Q: What does r²SCAN on PBEsol geometries give for Co randomly substituted for Si in orthorhombic Co₂Si (Pnma) (6.2 per 100 lattice sites, or 19% of the Si sites, begun with parallel moments) (remark: any ferromagnetism of this host is weak, and may not be real; this functional tends to overestimate metals' moments)?
A: The magnetic moment magnitude averaged over atoms is 0.84 Bohr magnetons and the largest local magnetic moment magnitude is 2.04 Bohr magnetons.